DFT results

adsorbed C2H2 on NiAl(110) (mixed Al/Ni termination, I precoverage 3.2 nm⁻²), 0.94 nm² cell by RPBE//rev-vdW-DF2 (remark: the same calculation in rev-vdW-DF2 missed its lab check on clean surfaces) => adsorption energy (negative if bound) -1.55 eV, change in adsorption energy from the clean surface (positive if weaker) -0.09 eV
CH3 adsorbed on Ir(111) precovered with 5.8 I per nm², 1.03 nm² cell by optB88-vdW//rev-vdW-DF2 (remark: the same calculation in rev-vdW-DF2 missed its lab check on clean surfaces) => adsorption energy (negative if bound) -2.13 eV, change in adsorption energy from the clean surface (positive if weaker) 0.07 eV
MoF5 on Si-terminated tetragonal MoSi2(112) with 16.9 preadsorbed Si atoms/nm², 1.24 nm² cell by optB88-vdW//rev-vdW-DF2 (remark: the same calculation in rev-vdW-DF2 missed its lab check on clean surfaces; the surface itself rearranges; the layer rearranges into a lower form than its reference; an adsorbed state may be short-lived; a ligand has nearly left the adsorbed molecule; the layer has a lower arrangement that the search missed) => adsorption energy (negative if bound) -2.05 eV, change in adsorption energy from the clean surface (positive if weaker) 0.82 eV
CO on an a-SiO2 surface with an OH density of 4.1 nm⁻², coverage 0.69 per nm², intact by RPBE-D3//r2SCAN+rVV10 (remark: the same calculation in r2SCAN+rVV10 missed its lab check; one small patch, and a learned potential made the glass; the surface is metastable, as it has a lower form) => adsorption energy (negative if bound) -0.32 eV
AlHI2 adsorbed on Al-terminated Al3Ti(110) by optB88-vdW//rev-vdW-DF2 (remark: the same calculation in rev-vdW-DF2 missed its lab check) => adsorption energy (negative if bound) -2.27 eV, formation energy (against Al(s), HI(g) and H2(g)) -3.91 eV
HfCp(NMe2)3 adsorbed on fluorinated monoclinic ZrO2(-111), with 18.0 F per nm², coverage 0.75 per nm², intact by r2SCAN+rVV10 (remark: not checked against measurements; the surface is metastable, as it has a lower form; a bond of the surface opens) => adsorption energy (negative if bound) -1.75 eV
adsorbed atomic I on Al-terminated RuAl(100) by r2SCAN+rVV10//rev-vdW-DF2 (remark: the same calculation in rev-vdW-DF2 missed its lab check) => adsorption energy (negative if bound) -3.10 eV, formation energy (against HI(g) and H2(g)) -2.01 eV
AlCl2F on the γ-TiAl(110) surface terminated by Al by optB88-vdW//rev-vdW-DF2 (remark: the same calculation in rev-vdW-DF2 missed its lab check) => adsorption energy (negative if bound) -2.12 eV, formation energy (against Al(s), HCl(g), HF(g) and H2(g)) -5.67 eV
Hf(MeCp)2Me(OMe) adsorbed on hydroxylated α-Al2O3(0001), with 15.3 bridging OH per nm², coverage 0.73 per nm², intact by ωB97M-V//r2SCAN+rVV10 (remark: not checked against measurements) => adsorption energy (negative if bound) -1.15 eV
RuCp2 adsorbed on a free monolayer of MoS2, with one top S in 16 missing, coverage 0.72 per nm², intact by HSE06-D3//r2SCAN+rVV10 (remark: not checked against measurements; the gap nearly closes, so it's sensitive to the cell and method) => adsorption energy (negative if bound) -0.80 eV
acetylacetone (enol) adsorbed on Si(100)-(2×1), with one Cl on each dimer atom, coverage 0.85 per nm², intact by rev-vdW-DF2//r2SCAN+rVV10 (remark: not checked against measurements) => adsorption energy (negative if bound) -0.36 eV
HfCl4 on the bare palladium (111) surface, coverage 0.95 per nm², intact by vdW-DF2 (remark: the same calculation in r2SCAN+rVV10 missed its lab check) => adsorption energy (negative if bound) -0.82 eV
H-capped diamond(111) (one H on every first-layer C) with adsorbed AlCl3, coverage 1.14 per nm², intact by RPA+rSE@PBEsol//r2SCAN+rVV10 (remark: not checked against measurements; counts from the monomer, though the vapour can be largely dimers) => adsorption energy (negative if bound) -0.43 eV
MeSO3H adsorbed on Ru(0001), with a quarter layer of O in hcp hollows (2×2), coverage 0.99 per nm², intact by r2SCAN+rVV10 (remark: not checked against measurements; at best metastable, as a reacted form is lower in r2SCAN+rVV10) => adsorption energy (negative if bound) -1.41 eV
adsorbed CO on a bare β-Ga2O3 (010) surface, coverage 0.73 per nm², intact by ωB97M-V//r2SCAN+rVV10 (remark: the surface is metastable, as it has a lower form; a bond of the surface opens) => adsorption energy (negative if bound) -1.20 eV
SiH2(NMe2)2 adsorbed on bare Mo(110), coverage 0.89 per nm², intact by rev-vdW-DF2 (remark: the same calculation in r2SCAN+rVV10 missed its lab check) => adsorption energy (negative if bound) -3.18 eV
ZrCl4 on an a-InGaZnO4 surface with an OH density of 6.9 nm⁻², coverage 0.86 per nm², intact by RPBE-D3//r2SCAN+rVV10 (remark: not checked against measurements; one small patch, and a learned potential made the glass; the surface is metastable, as it has a lower form; a bond of the surface opens) => adsorption energy (negative if bound) -2.40 eV
SiMe3(OH) adsorbed on Si0.5Ge0.5(100)-(2×1), with one H on each dimer atom, coverage 0.82 per nm², intact by ωB97M-V//r2SCAN+rVV10 (remark: not checked against measurements; one random arrangement of the alloy) => adsorption energy (negative if bound) -0.46 eV
ClF3 on an a-HfO2 surface with an OH density of 6.7 nm⁻², coverage 0.84 per nm², intact by HSE06-D3//r2SCAN+rVV10 (remark: not checked against measurements; one small patch, and a learned potential made the glass; at best metastable, as a reacted form is lower in r2SCAN+rVV10) => adsorption energy (negative if bound) -1.09 eV
C2H6 on the pristine bixbyite Y2O3 (111) surface, coverage 0.52 per nm², intact by RPBE-D3//r2SCAN+rVV10 => adsorption energy (negative if bound) -0.42 eV
CH3N(CH3)CH2C(CH3)O adsorbed on Al-terminated θ-CuAl2(001) by RPBE//rev-vdW-DF2 (remark: the same calculation in rev-vdW-DF2 missed its lab check) => adsorption energy (negative if bound) -1.40 eV, formation energy (against CH4(g), H2O(g), NH3(g) and H2(g)) 4.97 eV
PMe3 adsorbed on bare Cu(111), coverage 1.14 per nm², intact by rev-vdW-DF2 (remark: the same calculation in r2SCAN+rVV10 missed its lab check) => adsorption energy (negative if bound) -1.47 eV
EtCpH adsorbed on Co/Si-terminated CoSi2(110), EtCpH: 1-ethylcyclopentadiene by rev-vdW-DF2 (remark: this method missed its lab check) => adsorption energy (negative if bound) -1.60 eV, formation energy (against CH4(g) and H2(g)) 5.50 eV
SiH4 adsorbed on Ge(100)-(2×1), with one SH and one H on each dimer, and every SH on the same side of the row, coverage 0.78 per nm², intact by RPBE-D3//r2SCAN+rVV10 (remark: not checked against measurements) => adsorption energy (negative if bound) -0.17 eV